Relaxed structures from a DFT study of these cases:
- a 2-atom Ta cluster on α-cristobalite SiO2(101) with 2.4 OSiMe3 and 2.4 OH per nm²
- a single Ta adatom on α-cristobalite SiO2(101) with 2.4 OSiMe3 and 2.4 OH per nm²
- a 3-atom Ta cluster on α-cristobalite SiO2(101) with 2.4 OSiMe3 and 2.4 OH per nm²
- a 4-atom Ta cluster on α-cristobalite SiO2(101) with 2.4 OSiMe3 and 2.4 OH per nm²
- a 5-atom Ta cluster on α-cristobalite SiO2(101) with 2.4 OSiMe3 and 2.4 OH per nm²
- a 6-atom Ta cluster on α-cristobalite SiO2(101) with 2.4 OSiMe3 and 2.4 OH per nm²

They can include metastable forms and reference structures, such as a clean host or a free molecule. Learned potentials proposed many of the starting structures, and made any amorphous part.

A slab (C12H48O64Si36Ta5, net moment 1 μB), relaxed in r2SCAN+rVV10 with the first 40 atoms held:
165
Lattice="12.8567 0 0 -2.0524 12.6918 0 0 0 30.6" pbc="T T F"
H 7.08 2.814 2
H 3.353 5.987 2
H -0.375 9.16 2
H 8.755 12.333 2
H 1.73 0.184 2.474
H 10.859 3.357 2.474
H 7.132 6.53 2.474
H 3.405 9.703 2.474
O 5.86 1.102 3.332
O 2.133 4.275 3.332
O 11.262 7.448 3.332
O 7.535 10.621 3.332
Si 6.589 2.542 3.355
Si 2.862 5.715 3.355
Si -0.866 8.888 3.355
Si 8.264 12.061 3.355
Si 2.254 0.294 3.843
O 9.266 0.518 3.774
Si 11.383 3.467 3.843
O 5.539 3.691 3.774
Si 7.656 6.64 3.843
O 1.812 6.864 3.774
Si 3.929 9.813 3.843
O 10.942 10.037 3.774
O 0 2.816 3.898
O 9.129 5.989 3.898
O 5.402 9.162 3.898
O 1.675 12.335 3.898
Si 5.232 0.017 4.345
O 2.383 1.84 4.29
Si 1.505 3.19 4.345
O 11.512 5.013 4.29
Si 10.634 6.363 4.345
O 7.785 8.186 4.29
Si 6.907 9.536 4.345
O 4.058 11.358 4.29
O 7.806 2.577 4.414
O 4.078 5.75 4.414
O 0.351 8.923 4.414
O 9.48 12.096 4.414
Si 9.108 1.712 4.84
Si 1.651 8.074 4.831
Si 10.771 11.237 4.848
O 10.396 2.687 4.867
Si 5.374 4.892 4.856
O 6.684 5.841 4.867
O 2.957 9.024 4.866
O -0.767 12.171 4.861
O 1.552 3.893 5.799
O 6.995 10.182 5.822
O 5.222 0.601 5.871
O 10.68 6.922 5.858
O 8.926 1.029 6.284
O 1.437 7.538 6.332
O 10.517 10.613 6.319
O 5.176 4.339 6.366
O 0.433 2.079 7.245
O 5.688 8.377 7.165
Si 1.027 3.563 7.296
Si 6.391 9.826 7.264
Si 4.715 0.359 7.39
Si 10.138 6.714 7.355
O 1.814 11.664 7.417
O 9.319 5.325 7.498
O 11.155 0.689 7.75
Si 9.631 1.162 7.738
O -0.02 4.737 7.739
O 9.145 7.945 7.666
O 5.291 10.927 7.68
O 3.539 7.04 7.842
Si 2.069 7.686 7.801
O -0.292 9.996 7.845
Si -1.711 10.81 7.791
O 3.741 1.535 7.906
Si 5.753 4.484 7.872
O 7.219 3.815 7.956
O 9.605 2.763 8.077
O -1.348 12.349 8.088
O 2.267 3.695 8.335
Si 8.746 4.085 8.349
O 5.896 6.029 8.336
Si 5.048 7.399 8.285
O 2.156 9.23 8.326
Si 1.166 10.509 8.316
O 5.966 0.287 8.425
O 11.34 6.745 8.431
O 7.523 9.838 8.416
Si 12.597 1.19 8.491
O 8.631 0.345 8.725
Si -0.179 5.914 8.827
O 1.108 6.891 8.8
Si 8.869 9.046 8.806
Si 5.249 12.125 8.767
Si 3.476 2.795 8.895
O 4.809 3.712 8.918
O 10.086 10.142 8.869
H 11.098 3.011 8.954
O 11.963 2.716 9.279
O 5.103 8.075 9.759
H 4.977 9.027 9.844
O 0.986 11.167 9.842
O 8.972 4.316 9.972
Ta 1.193 0.048 10.248
O 8.747 8.31 10.222
O 5.192 11.44 10.237
H 8.829 5.202 10.327
O 3.156 2.32 10.395
O -0.281 5.526 10.399
H 0.6 10.533 10.476
H -0.719 8.462 10.729
H 1.048 8.604 10.745
Ta 9.907 11.698 10.947
H 5.128 0.83 11.031
H 2.793 6.817 11.039
Ta 12.126 1.747 11.103
H 2.515 5.104 11.29
C 0.183 8.257 11.313
H 2.723 10.208 11.394
H 6.71 1.437 11.546
Ta 9.963 0.305 11.598
Si 0.422 6.418 11.63
H 0.6 3.549 11.658
C 2.263 6.097 11.667
C 5.918 0.71 11.771
Ta 9.786 2.677 11.775
H 9.966 6.036 11.841
H 6.485 9.35 11.833
Si 4.624 11.724 11.774
Si 8.62 8.16 11.862
Si 2.704 2.166 11.976
H 10.714 9.506 12.011
H 8.22 5.726 12.091
H 6.226 7.633 12.094
C 3.477 10.315 12.176
H -0.389 12.391 12.162
H 1.452 12.474 12.178
C 9.052 6.403 12.317
H 0.125 8.817 12.251
H 4.02 9.369 12.252
C 2.6 0.347 12.404
C 6.864 8.477 12.364
C 1.093 2.997 12.477
H 4.992 3.064 12.505
C 9.814 9.37 12.629
H 2.665 6.184 12.68
H 5.526 0.957 12.757
H 9.353 10.367 12.811
H 6.883 11.149 12.838
H 0.378 2.296 12.972
C 4.012 3.069 12.979
C 6.011 11.782 13.044
H 3.715 4.111 13.111
H 2.961 10.48 13.125
H 1.246 3.76 13.246
H 11.961 4.96 13.171
C -0.434 5.952 13.222
H 8.388 0.136 13.254
H 9.209 6.319 13.396
H 6.775 8.658 13.438
H 2.461 0.312 13.492
H 11.636 6.671 13.458
H 10.177 9.052 13.61
H 4.117 2.637 13.979
H 5.623 11.429 14.005
H 0.27 5.957 14.058

A slab (C12H48O64Si36Ta5, net moment 1 μB), relaxed in r2SCAN+rVV10 with the first 40 atoms held:
165
Lattice="12.8567 0 0 -2.0524 12.6918 0 0 0 30.6" pbc="T T F"
H 7.08 2.814 2
H 3.353 5.987 2
H -0.375 9.16 2
H 8.755 12.333 2
H 1.73 0.184 2.474
H 10.859 3.357 2.474
H 7.132 6.53 2.474
H 3.405 9.703 2.474
O 5.86 1.102 3.332
O 2.133 4.275 3.332
O 11.262 7.448 3.332
O 7.535 10.621 3.332
Si 6.589 2.542 3.355
Si 2.862 5.715 3.355
Si -0.866 8.888 3.355
Si 8.264 12.061 3.355
Si 2.254 0.294 3.843
O 9.266 0.518 3.774
Si 11.383 3.467 3.843
O 5.539 3.691 3.774
Si 7.656 6.64 3.843
O 1.812 6.864 3.774
Si 3.929 9.813 3.843
O 10.942 10.037 3.774
O 0 2.816 3.898
O 9.129 5.989 3.898
O 5.402 9.162 3.898
O 1.675 12.335 3.898
Si 5.232 0.017 4.345
O 2.383 1.84 4.29
Si 1.505 3.19 4.345
O 11.512 5.013 4.29
Si 10.634 6.363 4.345
O 7.785 8.186 4.29
Si 6.907 9.536 4.345
O 4.058 11.358 4.29
O 7.806 2.577 4.414
O 4.078 5.75 4.414
O 0.351 8.923 4.414
O 9.48 12.096 4.414
Si 5.379 4.898 4.841
Si 1.646 8.07 4.843
Si 10.77 11.242 4.826
Si 9.106 1.71 4.85
O 10.4 2.679 4.866
O 6.68 5.852 4.861
O 2.952 9.023 4.866
O -0.772 12.182 4.865
O 10.713 6.972 5.84
O 6.975 10.163 5.841
O 5.235 0.628 5.851
O 1.562 3.777 5.855
O 8.949 1.038 6.31
O 5.197 4.337 6.341
O 1.442 7.515 6.347
O 10.48 10.594 6.267
O 6.126 8.215 7.345
Si 4.974 0.251 7.399
Si 1.322 3.386 7.406
O 9.975 5.006 7.424
Si 10.444 6.55 7.374
Si 6.681 9.726 7.365
O -0.045 10.155 7.4
O 3.745 7.202 7.541
O 2.268 11.475 7.492
O 0.717 1.918 7.564
O 7.529 4.154 7.569
Si -1.569 10.664 7.647
O 11.243 0.737 7.661
Si 9.696 1.121 7.748
Si 5.968 4.44 7.758
Si 2.218 7.635 7.758
O 0.259 4.472 8.027
O 9.279 7.5 7.965
O 5.538 10.671 8.008
O 3.923 1.244 8.112
O 6.374 0.305 8.207
O 2.702 3.568 8.248
Si 1.283 10.457 8.248
O -1.483 12.159 8.241
O 9.447 2.587 8.339
Si 8.961 4.102 8.306
O -1.062 6.728 8.254
Si 5.166 7.336 8.288
O 8.005 9.806 8.293
O 2.133 9.103 8.422
O 5.804 5.876 8.464
Si 12.572 1.067 8.617
O 5.306 3.358 8.748
O 10.597 9.647 8.699
O 8.974 0.064 8.766
O 1.536 6.63 8.815
Si 3.862 2.649 8.902
Si 0.134 5.844 8.886
Si 9.195 8.852 8.856
Si 5.462 12.045 8.85
H 12.17 3.395 8.973
O 11.924 2.559 9.403
O 5.029 8.043 9.744
O 0.719 11.018 9.699
O 8.897 4.654 9.834
O -0.13 5.491 10.438
O 8.95 8.454 10.381
H 1.359 11.311 10.365
O 5.151 11.764 10.402
Ta -1.462 12.2 10.442
O 3.629 2.432 10.482
H 9.306 4.064 10.48
H 3.269 5.536 10.535
H 4.899 7.456 10.494
H 6.574 2.276 10.552
H 0.019 8.524 10.557
H 4.349 0.133 10.722
H 11.154 8.264 10.834
H 8.219 1.704 10.861
H 4.95 5.061 10.861
H 6.946 6.32 10.938
Ta 8.833 12.1 10.891
H 6.254 9.699 11.023
Ta -0.248 1.774 11.229
C 7.204 1.761 11.281
C 3.946 5.124 11.29
C -0.719 8.169 11.284
H 1.002 3.701 11.536
H 2.649 11.306 11.642
C 2.751 12.4 11.619
Si 6.641 0.019 11.651
Si 3.436 3.407 11.8
Si -0.282 6.447 11.809
Si 8.155 8.294 11.82
C 7.375 6.603 11.9
C 6.872 9.623 11.915
H 3.976 5.804 12.143
H 2.057 7.177 12.103
H -0.68 8.857 12.133
H 7.342 10.604 12.13
H 7.273 2.384 12.176
H 8.098 5.828 12.156
C 1.639 3.219 12.294
H 1.538 2.1 12.369
H 10.344 5.574 12.395
H 4.248 0.099 12.47
Ta 10.618 1.219 12.628
H 6.587 6.586 12.66
C 1.329 6.655 12.728
H 6.206 9.453 12.765
H 11.618 4.484 12.929
C 11.335 5.542 12.854
Ta 10.366 12.204 12.903
H 5.492 2.813 13.085
H 1.786 5.744 13.107
H 9.826 9.531 13.068
C 9.342 8.555 13.228
C 4.422 2.865 13.278
H 1.385 3.643 13.264
H 10.113 7.794 13.315
C 5.181 12.159 13.322
H 6.27 12.172 13.427
H 1.117 7.301 13.586
H 4.819 11.159 13.571
H 4.089 1.902 13.668
H 11.258 5.942 13.867
H 6.817 0.161 14.061
H 4.266 3.605 14.07
H 8.792 8.601 14.172

A slab (C12H48O64Si36Ta5, net moment 1 μB), relaxed in r2SCAN+rVV10 with the first 40 atoms held:
165
Lattice="12.8567 0 0 -2.0524 12.6918 0 0 0 30.6" pbc="T T F"
H 7.08 2.814 2
H 3.353 5.987 2
H -0.375 9.16 2
H 8.755 12.333 2
H 1.73 0.184 2.474
H 10.859 3.357 2.474
H 7.132 6.53 2.474
H 3.405 9.703 2.474
O 5.86 1.102 3.332
O 2.133 4.275 3.332
O 11.262 7.448 3.332
O 7.535 10.621 3.332
Si 6.589 2.542 3.355
Si 2.862 5.715 3.355
Si -0.866 8.888 3.355
Si 8.264 12.061 3.355
Si 2.254 0.294 3.843
O 9.266 0.518 3.774
Si 11.383 3.467 3.843
O 5.539 3.691 3.774
Si 7.656 6.64 3.843
O 1.812 6.864 3.774
Si 3.929 9.813 3.843
O 10.942 10.037 3.774
O 0 2.816 3.898
O 9.129 5.989 3.898
O 5.402 9.162 3.898
O 1.675 12.335 3.898
Si 5.232 0.017 4.345
O 2.383 1.84 4.29
Si 1.505 3.19 4.345
O 11.512 5.013 4.29
Si 10.634 6.363 4.345
O 7.785 8.186 4.29
Si 6.907 9.536 4.345
O 4.058 11.358 4.29
O 7.806 2.577 4.414
O 4.078 5.75 4.414
O 0.351 8.923 4.414
O 9.48 12.096 4.414
Si 9.113 1.711 4.839
Si 1.651 8.072 4.832
Si 10.788 11.244 4.824
O -0.773 12.198 4.844
O 10.397 2.685 4.854
Si 5.381 4.897 4.854
O 6.683 5.853 4.864
O 2.956 9.02 4.857
O 1.465 3.82 5.828
O 6.944 10.199 5.824
O 5.21 0.566 5.86
O 10.579 6.976 5.86
O 9.009 1.004 6.286
O 1.466 7.492 6.318
O 10.712 10.585 6.287
O 5.249 4.359 6.376
Si 4.734 0.537 7.397
Si 0.957 3.86 7.358
Si 10.187 6.961 7.429
Si 6.439 10.104 7.351
O 5.704 8.683 7.515
O 3.722 1.797 7.617
Si -1.341 10.956 7.644
Si 9.624 1.38 7.735
O 0.005 2.619 7.709
O 0.106 5.195 7.653
O 3.64 7.046 7.73
Si 2.21 7.794 7.718
O 5.44 11.314 7.724
O 9.744 2.996 7.766
O 9.399 5.6 7.785
O 0 10.067 7.845
O 1.872 11.91 7.844
O -1.003 12.505 7.775
Si 5.865 4.61 7.858
O 9.205 8.19 7.856
O 7.334 3.975 8.003
O 2.496 9.363 7.967
O 11.091 0.807 8.061
O 6.014 6.173 8.242
O 6.028 0.719 8.337
O 2.3 3.927 8.271
Si 8.887 4.199 8.381
O 11.483 7.167 8.364
Si 5.064 7.474 8.363
O 7.7 10.228 8.371
Si 1.444 10.48 8.519
Si 3.533 2.989 8.718
O 10.357 10.475 8.736
O 8.586 0.812 8.833
Si -0.079 6.306 8.81
Si 9.053 9.48 8.806
Si 5.249 12.518 8.801
Si 12.288 1.603 8.888
O 4.864 3.876 8.902
O 1.246 7.234 8.885
Ta 1.723 0.655 9.465
O 4.962 7.849 9.94
O 9.174 4.019 9.98
O 3.117 2.182 10.054
O 1.486 10.501 10.116
O 11.578 2.462 10.167
H 10.763 3.001 10.179
H 7.584 6.636 10.18
H 4.533 8.677 10.178
O -0.323 5.688 10.269
O 5.024 11.912 10.27
O 9.094 9.281 10.427
H 8.821 4.666 10.598
H 9.247 6.412 10.793
Ta 10.697 11.276 10.769
H 6.81 2.282 10.897
H 2.532 4.768 10.997
C 8.226 6.707 11.061
H 5.236 1.531 11.189
H 6.353 9.782 11.325
Ta 0.324 11.636 11.305
H 1.821 7.752 11.433
Ta -0.025 1.053 11.523
H 1.267 3.559 11.485
H 9.286 1.005 11.612
C 6.251 1.636 11.58
Si 8.395 8.44 11.711
C 1.79 4.513 11.757
Si 0.385 5.757 11.771
H 7.84 6.038 11.836
Si 5.023 12.667 11.766
Ta 2.443 1.716 12.009
H 0.233 8.218 12.029
C 1.024 7.466 12.121
C 6.79 9.246 12.17
H 7.416 12.061 12.223
C 8.839 0.26 12.276
H 3.373 0.194 12.386
H 3.176 11.183 12.394
H 6.189 2.141 12.549
H 6.066 8.502 12.507
H 11.544 4.256 12.727
H 2.264 4.451 12.737
H 10.595 8.21 12.829
C 4.07 11.55 12.907
H 11.01 2.204 13.043
C 11.932 5.244 12.976
H 11.1 5.952 12.967
H 6.945 9.963 12.978
H 1.413 7.523 13.142
C 9.568 8.406 13.145
Si -1.49 11.669 13.076
H 4.653 10.684 13.222
H 8.903 0.651 13.295
C 11.851 1.612 13.451
H 9.572 9.352 13.687
H 9.266 7.613 13.837
H 3.74 12.083 13.801
H -0.541 5.196 13.998
H 11.391 0.84 14.071
C 2.541 2.269 14.12
H 12.425 2.27 14.108
H 3.517 2.759 14.285
H 1.768 2.97 14.457
H 2.507 1.404 14.788
C -1.692 11.6 14.953
H 10.112 11.577 15.246
H -1.198 10.717 15.361
H -1.24 12.485 15.406

A slab (C12H48O64Si36Ta5, net moment 1 μB), relaxed in PBEsol with the first 40 atoms held:
165
Lattice="12.8567 0 0 -2.0524 12.6918 0 0 0 30.6" pbc="T T F"
H 7.08 2.814 2
H 3.353 5.987 2
H -0.375 9.16 2
H 8.755 12.333 2
H 1.73 0.184 2.474
H 10.859 3.357 2.474
H 7.132 6.53 2.474
H 3.405 9.703 2.474
O 5.86 1.102 3.332
O 2.133 4.275 3.332
O 11.262 7.448 3.332
O 7.535 10.621 3.332
Si 6.589 2.542 3.355
Si 2.862 5.715 3.355
Si -0.866 8.888 3.355
Si 8.264 12.061 3.355
Si 2.254 0.294 3.843
O 9.266 0.518 3.774
Si 11.383 3.467 3.843
O 5.539 3.691 3.774
Si 7.656 6.64 3.843
O 1.812 6.864 3.774
Si 3.929 9.813 3.843
O 10.942 10.037 3.774
O 0 2.816 3.898
O 9.129 5.989 3.898
O 5.402 9.162 3.898
O 1.675 12.335 3.898
Si 5.232 0.017 4.345
O 2.383 1.84 4.29
Si 1.505 3.19 4.345
O 11.512 5.013 4.29
Si 10.634 6.363 4.345
O 7.785 8.186 4.29
Si 6.907 9.536 4.345
O 4.058 11.358 4.29
O 7.806 2.577 4.414
O 4.078 5.75 4.414
O 0.351 8.923 4.414
O 9.48 12.096 4.414
Si 1.655 8.073 4.843
Si 9.109 1.71 4.857
O 10.401 2.687 4.883
Si 5.377 4.89 4.874
O 6.69 5.844 4.883
O 2.964 9.026 4.884
Si 10.775 11.238 4.858
O -0.759 12.173 4.876
O 1.549 3.911 5.803
O 6.991 10.194 5.826
O 5.243 0.598 5.875
O 10.656 6.893 5.88
O 8.915 1.044 6.322
O 10.529 10.622 6.34
O 5.198 4.344 6.401
O 1.435 7.549 6.355
O 5.694 8.395 7.202
O 0.431 2.105 7.258
Si 1.023 3.593 7.313
Si 6.387 9.856 7.278
Si 4.728 0.384 7.398
Si 10.141 6.742 7.401
O 1.823 11.69 7.467
O 9.299 5.374 7.646
O 11.18 0.705 7.734
O 9.171 8.011 7.681
O 5.286 10.971 7.688
Si 9.653 1.185 7.771
O 3.746 1.582 7.85
O -0.016 4.78 7.767
Si 2.08 7.717 7.826
Si -1.679 10.855 7.809
Si 5.75 4.493 7.928
O 3.549 7.055 7.867
O -0.283 9.99 7.887
O 9.631 2.792 8.118
O 7.219 3.816 8.055
O -1.269 12.391 8.074
Si 5.054 7.422 8.336
O 5.981 0.352 8.445
O 2.267 3.735 8.358
O 5.898 6.042 8.395
O 2.182 9.262 8.357
O 7.519 9.897 8.436
Si 1.171 10.533 8.37
Si 12.61 1.218 8.529
Si 8.748 4.096 8.467
O 11.363 6.806 8.46
O 8.665 0.36 8.801
Si 8.869 9.103 8.83
Si 5.246 12.158 8.796
Si 3.459 2.791 8.9
Si -0.164 5.957 8.869
O 1.131 6.933 8.854
O 10.073 10.235 8.899
H 11.094 3.014 8.986
O 4.79 3.723 8.98
O 11.981 2.741 9.319
O 5.105 8.104 9.815
H 5.013 9.072 9.878
O 0.98 11.176 9.909
O 8.983 4.241 10.105
Ta 1.194 0.065 10.266
O 8.74 8.374 10.252
O 5.161 11.462 10.265
O 3.093 2.183 10.354
H 8.973 5.132 10.505
O -0.278 5.589 10.454
H 0.548 10.524 10.516
H -0.703 8.53 10.812
H 1.085 8.675 10.798
Ta 9.854 11.71 10.815
H 2.841 6.883 11.037
Ta 12.018 1.725 11.132
H 5.122 0.812 11.234
H 2.553 5.157 11.301
Ta 9.828 0.236 11.371
H 0.586 3.636 11.412
C 0.218 8.324 11.382
C 2.313 6.162 11.679
Si 0.47 6.481 11.677
H 2.681 10.284 11.668
H 6.693 1.446 11.82
H 10.165 6.187 11.767
Si 2.545 2.144 11.943
Ta 9.755 2.564 11.902
Si 8.694 8.237 11.907
Si 4.686 11.71 11.856
C 5.921 0.667 11.976
H 10.739 9.692 11.974
H 6.357 7.515 12.12
H -0.534 12.306 12.141
H 8.435 5.798 12.151
H 4.081 9.309 12.193
H 6.449 9.283 12.153
C 0.987 3.114 12.311
C 9.266 6.508 12.321
H 0.177 8.872 12.338
C 3.578 10.283 12.308
C 2.413 0.344 12.441
H 1.316 12.491 12.365
C 6.941 8.366 12.503
H 4.892 2.82 12.649
C 9.816 9.567 12.588
H 2.728 6.248 12.697
H 9.287 10.57 12.677
H 7.026 11.089 12.735
H 0.133 2.573 12.845
H 3.708 4.126 12.875
H 5.501 0.814 12.983
C 3.86 3.037 12.954
H 1.181 3.926 13.036
C 6.195 11.788 12.969
H 8.647 0.179 13.094
H 11.989 5.027 13.22
C -0.349 6.001 13.29
H 9.507 6.412 13.392
H 3.251 10.37 13.357
H 2.132 0.375 13.51
H -1.092 6.757 13.588
H 6.9 8.353 13.605
H 10.173 9.366 13.612
H 3.753 2.772 14.02
H 5.901 11.556 14.008
H 0.396 5.938 14.099

A slab (C12H48O64Si36Ta5, net moment 1 μB), relaxed in rev-vdW-DF2 with the first 40 atoms held:
165
Lattice="12.8567 0 0 -2.0524 12.6918 0 0 0 30.6" pbc="T T F"
H 7.08 2.814 2
H 3.353 5.987 2
H -0.375 9.16 2
H 8.755 12.333 2
H 1.73 0.184 2.474
H 10.859 3.357 2.474
H 7.132 6.53 2.474
H 3.405 9.703 2.474
O 5.86 1.102 3.332
O 2.133 4.275 3.332
O 11.262 7.448 3.332
O 7.535 10.621 3.332
Si 6.589 2.542 3.355
Si 2.862 5.715 3.355
Si -0.866 8.888 3.355
Si 8.264 12.061 3.355
Si 2.254 0.294 3.843
O 9.266 0.518 3.774
Si 11.383 3.467 3.843
O 5.539 3.691 3.774
Si 7.656 6.64 3.843
O 1.812 6.864 3.774
Si 3.929 9.813 3.843
O 10.942 10.037 3.774
O 0 2.816 3.898
O 9.129 5.989 3.898
O 5.402 9.162 3.898
O 1.675 12.335 3.898
Si 5.232 0.017 4.345
O 2.383 1.84 4.29
Si 1.505 3.19 4.345
O 11.512 5.013 4.29
Si 10.634 6.363 4.345
O 7.785 8.186 4.29
Si 6.907 9.536 4.345
O 4.058 11.358 4.29
O 7.806 2.577 4.414
O 4.078 5.75 4.414
O 0.351 8.923 4.414
O 9.48 12.096 4.414
Si 1.653 8.069 4.849
Si 9.109 1.713 4.873
O 10.41 2.682 4.89
Si 5.369 4.89 4.868
O 6.692 5.836 4.894
O 2.964 9.027 4.892
Si 10.773 11.231 4.865
O -0.763 12.176 4.887
O 1.508 3.848 5.838
O 10.734 6.985 5.847
O 7.009 10.164 5.843
O 5.255 0.587 5.886
O 1.451 7.492 6.346
O 10.514 10.566 6.328
O 8.908 1.119 6.372
O 5.072 4.348 6.374
O 9.388 5.211 7.243
O 5.687 8.336 7.2
Si 0.963 3.572 7.349
Si 10.133 6.659 7.311
Si 6.409 9.792 7.295
O 1.747 11.587 7.307
Si 4.658 0.282 7.37
O 0.19 2.164 7.399
O 9.05 7.822 7.67
O 5.304 10.911 7.693
O 3.668 1.482 7.828
O 7.199 3.78 7.771
O -0.041 4.771 7.829
Si 2.078 7.669 7.827
O -0.242 9.695 7.774
Si -1.623 10.617 7.781
Si 9.507 1.232 7.89
Si 5.726 4.446 7.86
O 3.531 6.958 7.899
O 11.028 0.716 8.008
O -1.055 12.059 8.168
Si 8.677 4.185 8.294
Si 5.043 7.36 8.338
O 2.249 9.225 8.321
Si 1.143 10.429 8.258
O 9.515 2.801 8.391
O 2.237 3.652 8.375
O 5.896 5.977 8.402
O 5.833 0.169 8.506
O 11.257 6.723 8.486
O 7.543 9.798 8.466
O 8.477 0.39 8.843
Si 12.408 1.368 8.754
Si 8.868 8.931 8.841
Si 5.166 12.059 8.834
Si 3.464 2.72 8.865
O 4.818 3.622 8.926
Si -0.218 5.96 8.912
O 1.062 6.961 8.855
O 10.14 9.991 8.886
H 10.956 3.039 9.548
O 11.869 2.724 9.723
O 8.675 4.824 9.794
O 5.091 8.068 9.811
O 0.94 11.107 9.795
H 8.51 5.78 9.872
H 5.012 9.04 9.859
Ta 1.15 0.035 10.107
O 3.146 2.132 10.346
O 8.723 8.158 10.254
O 5.117 11.28 10.276
O -0.286 5.601 10.504
H 0.657 10.436 10.454
H -0.691 8.514 10.843
H 1.092 8.682 10.839
Ta 9.835 11.726 10.86
H 2.872 6.971 11.023
H 2.599 5.228 11.082
H 5.434 0.879 11.213
C 0.229 8.327 11.419
H 2.514 10.335 11.527
Ta 12.112 1.613 11.578
C 2.37 6.175 11.593
H 0.822 3.546 11.67
Si 0.517 6.48 11.7
H 7.083 1.254 11.792
H 10.297 5.984 11.796
Ta 9.935 0.065 11.921
Si 8.685 7.925 11.916
Si 4.646 11.536 11.866
C 6.189 0.623 11.97
Si 2.935 2.204 11.999
H 6.406 7.014 12.127
H 6.331 8.776 12.067
H 10.686 9.395 12.144
H 5.295 3.066 12.199
H 8.646 5.447 12.154
H 3.756 9.244 12.182
C 3.338 10.261 12.246
H 1.606 12.483 12.203
H -0.208 12.576 12.238
C 9.38 6.245 12.341
H 0.176 8.881 12.369
C 2.811 0.406 12.525
C 1.347 3.065 12.518
C 6.902 7.934 12.474
H 2.829 6.145 12.594
C 4.35 3.193 12.739
H 4.092 4.261 12.715
C 9.735 9.268 12.693
H 9.222 10.259 12.735
H 6.895 10.665 12.74
Ta 10.098 2.273 12.787
H 5.809 0.88 12.969
H 0.632 2.422 13.114
C 6.051 11.274 13.112
H 1.555 3.876 13.235
H 2.93 10.397 13.26
H -0.621 4.977 13.364
C -0.188 5.99 13.368
H 9.606 6.229 13.42
H 2.745 0.353 13.627
H 6.841 7.964 13.574
H 6.428 12.237 13.56
H -0.979 6.688 13.675
H 10.006 9.037 13.736
H 4.517 2.918 13.794
H 5.653 10.722 13.981
H 0.6 6.027 14.137
